Simulation summary

monoclinic HfO2 (space group P21/c), C on O's site next to La on Hf's site, charge +3, at a 3-fold site of O, C1 symmetry / r²SCAN / mean separation of the defect's carbon atom from 2 neighbouring oxygen atoms 1.312 Å / total magnetic moment (spin contribution) 0 μB